Simulation summary

SiO2(101) (α-cristobalite, 4.9 NH2/nm²), reaction N-H* + MgCp2 → N-Mg(C5H5)* + CpH (first ligand exchange), 1.63 nm² supercell by r2SCAN+rVV10 (remark: the surface is metastable, as it has a lower form) => top of the slab's occupied states referenced to vacuum before the step -5.93 eV, vacuum-aligned lowest empty level of the slab before the surface reaction -0.50 eV, top of the slab's occupied states referenced to vacuum after the step once any gaseous product has left -5.39 eV, energy of the slab's lowest unoccupied state relative to the vacuum level after reaction and removal of any gas-phase product -0.97 eV